First-principles data

Within r2SCAN+rVV10, the reaction O-H* + Si(nPr)Cl3 → O-Si(nPr)Cl2* + HCl (Si(nPr)Cl3 = trichloro(propyl)silane) on amorphous SiO$_2$ with 4.1×10¹⁴ OH/cm² (1.45 nm² supercell) (remark: one patch of a glass that a learned potential made; the slab has a lower form) is found to have a Bader charge of the reacting O atom at the transition state of -1.51 e, a Bader charge of the reacting H atom at the transition state of 0.64 e, a Bader charge of the reacting Si atom at the transition state of 2.95 e and a Bader charge of the reacting Cl atom at the transition state of -0.76 e.